First-principles data

| Compound | Case | Theory | Remark | Result |
|---|---|---|---|---|
| a-Al3O3N | one triplet O2 molecule, most favorable site in one cell, center to nearest glass atom 2.18 Å before insertion, shortest contact after insertion 2.16 Å for O–Al, no thermal motion | r²SCAN+rVV10 | a learned potential made the glass; the search can miss sites where the gas takes an electron or reacts; the gas is partly an ion, which semilocal DFT favours; another electronic state may be lower | net molecular charge (Bader) -0.32 e; molecular spin moment ratio μ_mol/μ_free 0.86; bond length r of the molecule 1.250 Å; maximum atomic displacement of the glass 0.34 Å; glass deformation energy E_def 0.39 eV |
| a-Nb2O5 | one H2O molecule, most favorable site in one cell, center to nearest glass atom 2.54 Å before insertion, shortest contact after insertion 1.55 Å for H–O, no thermal motion | r²SCAN+rVV10 | a learned potential made the glass; for the intact gas, which may also react with the glass | net molecular charge (Bader) 0.06 e; longest intramolecular bond length 1.017 Å; maximum atomic displacement of the glass 0.28 Å; glass deformation energy E_def 0.48 eV |
| SiO2 (amorphous, ordinary density, from bond switching) | one HF molecule, at one cell's bottleneck, in a ring of 7 Si and 7 O atoms, centred 2.41 Å from the nearest atom of the undisturbed glass, closest contact H to O 1.66 Å, at the transition state | r²SCAN+rVV10 | the glass is a bond-switching model | net molecular charge (Bader) -0.04 e; bond length r of the molecule 0.950 Å; maximum atomic displacement of the glass 0.24 Å; glass deformation energy E_def 0.13 eV |
| a-GeS2 | one NH3 molecule, at the top of the barrier in one periodic cell's bottleneck, closest contact 2.23 Å between N of the gas and Ge of the glass, opening centred 2.23 Å from the nearest atom of the undisturbed structure | r²SCAN+rVV10 | a learned potential made the glass; a lower path may be missing | net molecular charge (Bader) 0.10 e; longest intramolecular bond length 1.029 Å; maximum atomic displacement of the glass 0.77 Å; glass deformation energy E_def 0.94 eV |